First-principles data

1. ordered Ta<sub>0.5</sub>Nb<sub>0.5</sub>Co<sub>2</sub>Al<sub>3</sub> (No. 139): hybrid DFT (HSE06) E<sub>f</sub> -0.40 eV atom⁻¹